{"formula": "wurtzite gallium nitride", "sg": "P6_3mc, #186", "case": "tin-hydrogen pair (Sn_{Ga}–H_{i}), net spin 1 μB at charge +1 and 0 μB at charge 0, in a metastable form at charge +1", "xc": "HISS", "remark": "one charge is never the lowest (negative U); such values missed their lab check", "vertical optical emission energy, conduction band to defect, charge +1 before capture [eV]": 1.30, "vertical electron photoionization energy of the defect in charge state 0 [eV]": 3.51, "vertical emission energy for radiative hole capture at charge state 0 [eV]": 0.55, "E_abs for hole photoemission to the valence band from q = +1 (vertical) [eV]": 2.76}
{"formula": "alpha-quartz SiO2", "sg": "P3221", "case": "Ge on Si's site next to Sn on Si's site, net spin 1 μB at charge -1 and 0 μB at charge -2", "xc": "DD-r2SCAN", "remark": "the same atoms are lower as another defect; such values missed their lab check", "vertical optical emission energy, conduction band to defect, charge -1 before capture [eV]": 0.61, "vertical electron photoionization energy of the defect in charge state -2 [eV]": 3.79, "vertical emission energy for radiative hole capture at charge state -2 [eV]": 6.79, "E_abs for hole photoemission to the valence band from q = -1 (vertical) [eV]": 9.97}
{"formula": "monoclinic HfO2", "sg": "P21/c", "case": "Mg on Hf's site next to Ti on Hf's site, net spin 0 μB at charge -2 and 1 μB at charge -3", "xc": "DD-r2SCAN", "remark": "the pair isn't bound at some charges; the host also self-traps holes; such values missed their lab check", "vertical emission energy for radiative hole capture at charge state -3 [eV]": 3.60, "E_abs for hole photoemission to the valence band from q = -2 (vertical) [eV]": 5.81}
{"formula": "anatase (titanium dioxide)", "case": "oxygen-site nitrogen (N_{O}), net spin 2 μB at charge +3 and 1 μB at charge +2, in a metastable form at charge +2", "xc": "HSE", "remark": "one charge is never the lowest (negative U); such energies were too low in their lab check", "vertical optical emission energy, conduction band to defect, charge +3 before capture [eV]": 0.19, "vertical electron photoionization energy of the defect in charge state +2 [eV]": 2.95}